DFT results

DFT (PBE) gives an isolated sheet of Ge2PBr (-2.4% uniaxial strain along a shortest lattice vector) a lattice constant a of 3.690 Å, a lattice constant b of 4.648 Å, a mean distance to the nearest neighbour of 2.501 Å, a height between the outermost atoms of 8.711 Å, a shortest distance from P to its first shell of neighbours of 2.418 Å and a longest distance from P to its first shell of neighbours of 2.494 Å. PBE+U gives rocksalt neodymium monosulfide (remark: without LO-TO splitting) a highest zone-center phonon frequency of 254 cm⁻¹. PET-OMat-S (machine-learned potential) predicts that Rb2TeBr6 (rubidium hexabromotellurate) (space group Fm-3m, no. 225) (on the lattice of Rb2TeCl6) (remark: without LO-TO splitting) has a highest zone-center phonon frequency of 202 cm⁻¹. DFT-LDA gives VW3S7Se (space group P3m1, no. 156) (remark: doubtful: the smearing may have much effect on the result) a largest spin moment on one atom of 0.029 μB. DFT (r2SCAN) predicts that Sc2O3 (scandium oxide) (space group C2/m, no. 12) (-2.4% uniaxial strain along [001]) has a mean electron effective mass of 3.06 electron masses. PBE+D3(BJ) predicts that B2AlAsSb2 (space group P3m1, no. 156) has a formation energy of 0.17 eV per atom. PBE+D3(BJ) gives AsTaF8 (space group Cmmm, no. 65) (on the lattice of SbTaF8) a mean distance to the nearest neighbour of 1.905 Å and a mean distance from the As site to its 2 nearest neighbours of 1.843 Å. PET-OMat-S+D3(BJ) (machine-learned potential) gives ScInAlGaO6 (space group R3, no. 146) (-2.25% biaxial strain in the (0001) plane, other dimensions held) an energy relative to the unstrained cell of 17.34 meV/atom and a mean in-plane stress, positive in tension of -12.08 GPa. DFT (PBE) predicts that LiBiSe2 (space group P4mm, no. 99) (remark: doubtful: the gap is so narrow that the bands may be inverted) has a mean electron effective mass of 0.13 electron masses. revTPSS gives GeSi15 (space group Amm2, no. 38) (+1.5% biaxial strain in the (010) plane) a calculated smallest direct gap of 0.494 eV. DFT (PBE) predicts that TiTa2IrCo8 (space group Cm) (+2% biaxial strain in the (001) plane) has a density of states within about 0.4 eV of the Fermi level of 1.196 states/eV per atom, an energy relative to the unstrained cell of 14.98 meV/atom and a mean in-plane stress, positive in tension of 9.524 GPa. DFT (PBEsol) predicts that HfWO5 (space group I4mm, no. 107) (remark: doubtful) has a hole mass (harmonic mean over directions) of 1.563 m_e. DFT (r2SCAN) predicts that ScNbO4 (scandium niobate) (space group P-4m2, no. 115) (remark: doubtful: it includes the strain energy of another functional's geometry) has a formation energy of -3.18 eV per atom. DFT (PBEsol) gives InBAl2As4 (space group Pm, no. 6) (-1.6% uniaxial strain along [100]) a calculated band gap of 0.49 eV. DFT (PBE) gives HfVO4 (space group P-42_1m, no. 113) (+1% biaxial strain in the (001) plane) a density of states within about 0.4 eV of the Fermi level of 0.364 states/eV per atom, a spin polarisation near the Fermi level of 97.67 % and a largest spin moment on one atom of 1.015 μB. DFT-LDA gives Fe3Co10Pd (space group P3m1, no. 156) a calculated band gap of 0.00 eV.